| crystal | space group | case | theory | remark | substitution energy [eV] |
|---|---|---|---|---|---|
| SrPdBi₂O₆ | R3 | silicon dopant on a bismuth site (site 2 of 2), 1-in-8 replacement | SCAN+rVV10 | doubtful: it includes the strain energy of another functional's geometry | -3.07 |
| Ti₂InN MAX phase | - | cobalt dopant on a titanium site, 1-in-16 replacement | DFT-r2SCAN | - | 2.61 |